marcasite-type FeSe2 in Pnnm, #58 | PBEsol | isotropic shear modulus μ (Hill approximation) 102.9 GPa | VRH Young's modulus 247.7 GPa | Poisson's ratio (Voigt–Reuss–Hill average) 0.203 | polycrystalline P-wave velocity 6.097 km s⁻¹ | transverse wave speed cT in a polycrystalline solid 3.720 km s⁻¹